At the DFT (LDA) level, Cl6 Cr1 Cs2 (Fm$\bar{3}$m, no. 225) shows an attenuation length at a wavelength of 30.4 nm from time-dependent DFT of 151.3 nm, an attenuation length at a wavelength of 58.4 nm from time-dependent DFT of 9.3 nm, a reflectivity at 30.4 nm (TDDFT) of 0.39 %, a reflectivity at 58.4 nm (TDDFT) of 12.9 % and an absorption length ratio L$_{abs}$(30.4 nm)/L$_{abs}$(58.4 nm) of 16.2. According to r²SCAN+rVV10, P2 Sr1 Zr1 (R$\bar{3}$m, no. 166) has a ΔH$_{f}$ of -1.44 eV/atom. At the DFT-HSE06 level, Cu3 Nb1 S2 Se2 (F$\bar{4}$3m, no. 216) shows a theoretical energy band gap of 2.34 eV. According to DFT-HSE06, Ge3SiO8 (Cmmm) has a magnetic moment per atom of 0.00 μB/atom. At the DFT-r2SCAN level, Ti2Be2Ge (Cmmm) shows a ΔH$_{f}$ of -0.39 eV/atom. Experiment gives Cu2 Si1 Te4 Zn1 (tetragonal) a density of 5.795 g/cm³ (from X-ray cell). According to DFT-r2SCAN, Cu2 Si1 Te4 Zn1 (I$\bar{4}$, no. 82) has a calculated density of 5.71 g/cm³, a decomposition energy ΔE$_{d}$ (compound minus competing phases) of 6 meV/atom and a cohesive energy E$_{c}$ of 3.11 eV/atom. At the DFT-r2SCAN level, Hf1 N2 Ti2 (Cmmm, no. 65) shows a cell volume per atom of 12.3 Å³ per atom. According to r²SCAN+rVV10, BaHg2O2 (Cmcm) has a calculated density of 8.87 g/cm³, a decomposition energy ΔE$_{d}$ (compound minus competing phases) of 55 meV/atom and a cohesive energy E$_{c}$ of 3.26 eV/atom. According to r²SCAN+rVV10, Ca4 N1 O4 Y1 (I4/mmm, no. 139) has a cell volume per atom of 13.9 Å³ per atom. At the DFT-r2SCAN level, Au1 Cl1 Te2 (Cmcm, no. 63) (temperature: 300, doping: 20) shows a conductivity effective mass at an electron concentration of 10²⁰ cm⁻³ and 300 K of 0.42 m0, a N$_{v}$*K* for electrons (n = 10²⁰ cm⁻³, T = 300 K) of 3.7, a conductivity effective mass at a hole concentration of 10²⁰ cm⁻³ and 300 K of 0.16 m0, a N$_{v}$*K* for holes (p = 10²⁰ cm⁻³, T = 300 K) of 2.1 and a dual-sign Seebeck coefficient at 300 K of 0 uV/K. At the r²SCAN+rVV10 level, As2 Mg5 Sb2 Sr1 (P$\bar{3}$m1, no. 164) shows a calculated density of 3.95 g/cm³, a decomposition energy ΔE$_{d}$ (compound minus competing phases) of 39 meV/atom and a cohesive energy E$_{c}$ of 3.09 eV/atom. According to Boltzmann equation in r²SCAN, Li$_{2}$SeO$_{4}$ (lithium selenate) (R$\bar{3}$, no. 148) (temperature: 300) has a r2SCAN direction-averaged lattice thermal conductivity κ$_{L}$ at 300 K of 4.12 W/m-K, a lowest principal lattice thermal conductivity at 300 K from the phonon Boltzmann equation with r2SCAN force constants of 3.40 W/m-K, a max-to-min anisotropy ratio of the phonon thermal conductivity at 300 K from r²SCAN BTE calculations of 1.64, a r2SCAN BTE mode-averaged phonon linewidth normalized by frequency at 300 K of 2.1 % and a coherence fraction κ$_{C}$/(κ$_{P}$ + κ$_{C}$) at 300 K from r2SCAN BTE calculations of 13 %.